Computed values

| crystal | case | theory | remark | migration barrier into a neighboring Ru vacancy [eV] |
|---|---|---|---|---|
| Hf on Ru's site in amorphous Ru80P20 | mean over sites | PBEsol on r²SCAN geometries | not checked against measurements; a learned potential made the glass; other atoms move most in some hops; some hops end in hardly any well; sites were chosen for an easy hop of the host's atom | 0.48 |